At the DFT (PBE) level, In₃AlP₂As₂ (Pmm2, orthorhombic) (+3% biaxial strain in the (001) plane) shows a calculated band gap of 0.29 eV.
According to DFT (PBEsol), W₃GeSi₅ (Cm, monoclinic) (-1% biaxial strain in the (010) plane) has a calculated band gap of 0.00 eV.
At the DFT-LDA level, IrCo₃GeSi₃ (R3, rhombohedral) (at 5 GPa) shows a calculated band gap of 0.00 eV.
According to mBJ, La₂O₃ (lanthanum(III) oxide) (P3̄m1, trigonal) (on the lattice of Y2O3) has a calculated band gap of 4.41 eV. In experiments on unstrained La2O3 (hexagonal, P-3m1), the band gap is 5.8 eV.
At the DFT (PBEsol) level, InSc₂N₃ (P3̄m1, trigonal) shows a calculated band gap of 0.97 eV.
According to HSE06@PBE, ZnGeN₂ (zinc germanium dinitride) (R3̄m, rhombohedral) has a calculated band gap of 1.81 eV. When ZnGeN2 (Pna21) is measured, the band gap is 3.4 eV (direct).
At the DFT (PBEsol) level, Ba₃GeS₄ (Pm3̄m, cubic) shows a calculated band gap of 1.17 eV.
At the revPBE level, ScBiO₃ (R3c, rhombohedral) shows a calculated band gap of 3.20 eV.
At the DFT (PBE) level, Ge₅HfN₈ (Pm, monoclinic) shows a calculated band gap of 1.53 eV.
At the HSE06 hybrid DFT level, YScInN₃ (C2/m, monoclinic) shows a calculated band gap of 2.20 eV.
According to DFT (PBEsol), Ba₂SrPbO (P4/mmm, tetragonal) (+2.4% biaxial strain in the (001) plane) has a calculated band gap of 0.00 eV.
At the DFT-LDA level, Ba₂AgAuAs₂ (P6̄m2, hexagonal) shows a calculated band gap of 0.00 eV.
At the PBEsol0 level, ScAlO3 (R-3c) shows a calculated band gap of 6.53 eV.
According to WC, chalcopyrite ZGP (I4̄2d, tetragonal) (+1% uniaxial strain along [001]) has a calculated band gap of 1.10 eV. In experiments on unstrained ZnGeP2 (chalcopyrite, I-42d), the band gap is 2.2 eV (298 K).
According to PW91, Pb₂ZrTiO₆ (lead zirconate titanate 50/50) (P4mm, tetragonal) has a calculated band gap of 2.28 eV.
At the DFT (PBE) level, a sheet of WTe₂ (tungsten telluride) shows a calculated band gap of 1.00 eV.
According to DFT (PBE), K₂VSbO₆ (Fm3̄m, cubic) (at 9 GPa) has a calculated band gap of 1.23 eV.
At the HSE06@PBE level, MgGeP2 (Pna21) shows a calculated band gap of 2.10 eV. In experiments on MgGeP2 (sphalerite, F-43m), the band gap is 2.0 eV.
According to DFT (PBE), HfZrNb₂O₈ (P2/m, monoclinic) (+1.6% uniaxial strain along [001], other dimensions held) has a calculated band gap of 0.00 eV.
According to HSE06 hybrid DFT, a sheet of ZrSnS4 has a calculated band gap of 1.14 eV.
According to DFT-LDA, Ti₄PtZn (C2/m, monoclinic) (on the lattice of Zr4PtZn) has a calculated band gap of 0.00 eV.
At the HSE06@PBE level, Cd₃AlGaSnO₈ (Cm, monoclinic) (+2% biaxial strain in the (010) plane, other dimensions held) shows a calculated band gap of 1.86 eV.
According to DFT (PBE), TaNbO₅ (P2₁/m, monoclinic) has a calculated band gap of 1.91 eV.
According to r2SCAN+D4, HgGaO₂ (Cmmm, orthorhombic) has a calculated band gap of 0.53 eV.